We ran Boltzmann equation in r2SCAN+rVV10 on ordered CdTe0.25Se0.25S0.5 (I-42m, #121) and found that its off-diagonal fraction κOD/κL at 300 K (BTE, r2SCAN) is 2.12 %, its max-to-min anisotropy ratio of the phonon thermal conductivity at 300 K from r²SCAN BTE calculations is 1.12, its smallest principal value of the lattice thermal conductivity tensor at 300 K from the Boltzmann transport equation with r²SCAN is 3.90 W/(m·K), its average phonon linewidth-to-frequency ratio at 300 K from the Boltzmann transport equation with r2SCAN is 2.15 % and its average lattice thermal conductivity at 300 K (r2SCAN+rVV10) is 4.21 W/(m·K).
When KTbGeS4 (P2_1, #4) is calculated with HSE06, the highest Γ-point phonon frequency without LO–TO splitting (HSE06) is 429 cm-1, the HSE06 Raman efficiency of the most intense line above 50 cm⁻¹ is 465.1 10⁻⁹ per cm and steradian, the sum of HSE06 scattering efficiencies of all Raman peaks above 50 cm⁻¹ excluding longitudinal optical phonons is 1446.1 10⁻⁹ per cm and steradian, the integrated intensity of the strongest Raman mode normalized to the total spectral area, calculated with HSE06 is 32 % and the dominant Raman peak frequency from the HSE06 hybrid functional is 382 cm-1.
We ran HSE06 on cadmium germanium nitride (Pna2_1, #33) and found that its calculated lowest direct bandgap is 2.26 eV.
When La4Co (I4_1/amd, #141) is calculated with r2SCAN+rVV10, the formation energy from the elements is 0.0 eV per atom.
We ran r2SCAN on Rb2HgSnS4 (C2, #5) and found that its clamped-ion permittivity ε∞ computed with the r2SCAN functional is 4.57.
We ran r2SCAN+rVV10 on P4O7S (P-1) and found that its volume per atom is 15 Å3/atom.
We ran r2SCAN on BaSc2Se4 (Fd-3m, #227) and found that its clamped-ion permittivity ε∞ computed with the r2SCAN functional is 6.10.
We ran derived from AMSET without the carriers' screening of phonons (r2SCAN's bands fitted to HSE06's, with spin-orbit coupling), and from the phonons' Boltzmann equation (r2SCAN) on kyawthuite (bismuth antimonate) and found that its figure of merit zT at 900 K and optimal electron doping, with κl scaled from its 300 K value is 0.099.